crystal  symmetry  method  result
tetragonal Nb3Cu2  I4/mmm  DFT-r2SCAN  elastic modulus c11 240 GPa; elastic modulus c12 148 GPa; elastic modulus c13 121 GPa; elastic modulus c33 289 GPa; elastic modulus c44 54.0 GPa; elastic modulus c66 70.7 GPa
rhombohedral PbBi2Po4  R-3m  r²SCAN+rVV10 shifted to the HSE06 gap  calculated E_onset − E_g 0.39 eV; optical absorption edge at 10 μm⁻¹ (direct transitions only) 1.01 eV; direct absorption coefficient at 589 nm 150 per μm; theoretical maximum power conversion efficiency of a 0.5 μm thick solar cell from direct absorption 2.8 %
monoclinic Rb2NiPt2O6  C2/m  r²SCAN+U  conduction-band effective mass 1.70 m_e
tetragonal CuMg14AlO16  P4/mmm  DFT-r2SCAN  energy spacing of the two uppermost valence bands 0.68 eV
AuSn4Sb2  C2/m  r²SCAN+rVV10  number of electrons in occupied 5s states per Sb atom 1.6; DOS-weighted average of E − E_F over occupied Sb 5s states -9.54 eV; number of electrons in occupied 5p states per Sb atom 3.3; DOS-weighted average of E − E_F over occupied Sb 5p states -3.22 eV
BaLaPtTe3  Cmcm  r²SCAN+rVV10  atomic volume 32.4 A^3/atom
monoclinic C4H4Br2O4  P2_1/c  r²SCAN+rVV10  ⟨V_Bader⟩(C) 5.9 Å³; ⟨V_Bader⟩(H) 3.5 Å³; ⟨V_Bader⟩(O) 15.8 Å³; ⟨V_Bader⟩(Br) 36.4 Å³
Ba3Ge2N2  P21/m  r²SCAN+rVV10  bulk elastic modulus 47 GPa